According to r2SCAN+rVV10, an isolated slab of 6 cation layers cut parallel to the (100) plane of β-Ga₂O₃ (space group C2/m) (indexed with a 12.2 × 3.0 × 5.8 Å unit cell, 2×1 lateral cell, unpassivated faces, 2 Zn at Ga sites plus 1 vacant O site per 35 Å² cell, dopants in the outermost cation layer) (remark: this method missed its lab check) has an energy of segregation from the centre of the film (negative if favourable) of -0.477 eV per Zn.